DFT results

| Formula | Symmetry | Method | Remark | Energy of mixing from LiAg3TiSe4 and LiAg3TiS4 in the P-43m structure [meV/atom] |
|---|---|---|---|---|
| LiAg3TiSe3S | R3m | PBEsol | doubtful: the cell and its end members may not have kept one structure | -1.113 |